crystal  symmetry  system  theory  remark  density of states within about 0.4 eV of the Fermi energy [states/eV per atom]
CdCr2VO6  R3  R3 order with 100% unlike pairs  r²SCAN+rVV10  doubtful: the run may have ended in a false, metastable or unconverged electronic or spin state  0.277